- Hf<sub>2</sub>MoIn in P4/mmm, at 4 GPa: hybrid DFT (HSE06) DOS within ~0.2 eV of E<sub>F</sub> 0.377 states/eV per atom, average v<sub>F</sub> 5.262 10⁵ m/s
- HfTiMoAg in P4mm: PET-OMat-S (machine-learned potential) elastic stiffness c44 40.16 GPa, Poisson's ratio (Voigt–Reuss–Hill average) 0.351, v<sub>L</sub> (polycrystal) 4.211 km/s, transverse acoustic velocity v<sub>T</sub> in polycrystalline form 2.019 km/s, Debye temperature Θ<sub>D</sub> from the average sound velocity 257.9 K
- Ni2Cu3Al3 in P-62m: optB88-vdW mean atomic volume 12.7 Å³ per atom
- Ag<sub>3</sub>AuSe<sub>2</sub> in R32: DFT (PBEsol) lowest Γ-point phonon frequency excluding acoustic modes (imaginary reported as negative) 21.21 cm^-1
- MoSi in Pm-3m: TM heat of formation -0.24 eV per atom
- Mg<sub>2</sub>SCl<sub>2</sub> in P-3m1: rev-vdW-DF2 calculated band gap E<sub>g</sub> 3.99 eV
- KYS<sub>2</sub> in R-3m, +2% biaxial strain in the (11-20) plane: DFT (r2SCAN) (remark: without LO-TO splitting) highest-frequency Γ mode without LO–TO splitting 268 cm^-1
- KNaTl<sub>2</sub>I<sub>4</sub> in P2/m: DFT (r2SCAN) heat of formation -1.28 eV per atom
- In<sub>4</sub>Ga<sub>2</sub>P<sub>3</sub>As<sub>3</sub> in P3m1, at 2 GPa: DFT (r2SCAN) lowest Γ-point phonon frequency excluding acoustic modes (imaginary reported as negative) 31.63 cm^-1
- ZrNb<sub>3</sub>C<sub>2</sub>N<sub>2</sub> in P3m1: DFT (PBEsol) ρ(300 K) 58.1 μΩ·cm
- Ca2Zn3SSe4 in R3m: OFR2 calculated band gap E<sub>g</sub> 1.64 eV
- HgZn<sub>2</sub>S<sub>3</sub> in Imm2: vdW-DF3-opt2 mean atomic volume 21.4 Å³ per atom
- Sc<sub>3</sub>AlN in Cmmm: r2SCAN+D3(BJ)-ATM heat of formation -1.16 eV per atom
- CdGa<sub>2</sub>S<sub>4</sub> in P-42m: PET-OMat-S (machine-learned potential) elastic stiffness c44 26.67 GPa, Poisson's ratio (Voigt–Reuss–Hill average) 0.276, v<sub>L</sub> (polycrystal) 4.372 km/s, transverse acoustic velocity v<sub>T</sub> in polycrystalline form 2.430 km/s, Debye temperature Θ<sub>D</sub> from the average sound velocity 281.7 K [measured: CdGa2S4 (phase not stated): Debye temperature = 373 K (80 K, calorimetric, effective value from heat capacity at the stated temperature)]
- Cd<sub>5</sub>OTe<sub>4</sub> in I-4m2: OFR2 mean atomic volume 29.4 Å³ per atom
- Al<sub>3</sub>InP<sub>2</sub>AsSb in P1: GFN1-xTB (tight binding) incompressibility 22 GPa